DFT results

1. zinc-blende GaSb (F-43m), on the lattice of AlSb: r2SCAN meta-GGA GH 33.83 GPa, modulus of elasticity (Hill average) 82.20 GPa, C11 80.70 GPa, C12 31.76 GPa, C44 42.02 GPa [measured: unstrained GaSb (F-43m): shear modulus = 34 GPa (polycrystal, 298 K), Young's modulus = 85 GPa (polycrystal, 298 K), C44 = 44.8 GPa (single crystal, 298 K, adiabatic); unstrained GaSb (cubic, F-43m): C11 = 88.5 GPa (298 K), C12 = 40.23 GPa]
2. zinc gallate spinel: DFT (PBE) calculated lowest direct bandgap 2.457 eV